According to HSE06, PbZn₃SSe₃ [Cm, monoclinic] has a computed VBM–CBM gap of 1.7 eV.
At the rVV10 level, GeSbS3 [R3m] shows a computed VBM–CBM gap of 0.0 eV.
According to HSE06, SrPbCl4 [R-3m] (1 + 1 superlattice) has a computed VBM–CBM gap of 5.3 eV.
At the r²SCAN+SOC level, the tantalum chromium carbide TaCrC [P3m1, trigonal] shows a computed VBM–CBM gap of 0.0 eV.
At the r²SCAN+SOC level, the indium gallium aluminum arsenide InGa₂Al₃As₆ [P3m1, trigonal] shows a computed VBM–CBM gap of 0.9 eV.
At the MN12-SX level, CGeSi₆ [R3m, rhombohedral] shows a computed VBM–CBM gap of 0.0 eV.
According to rMS-RPBEl, tin selenide [P3m1, trigonal] (+2.4% biaxial strain in the (0001) plane, other dimensions held) has a computed VBM–CBM gap of 0.3 eV. As measured, unstrained SnSe (Pnma) has a band gap of 0.9 eV (indirect).
According to r²SCAN+D3(BJ), Sn₃SeS₅ [R3, rhombohedral] has a computed VBM–CBM gap of 1.6 eV.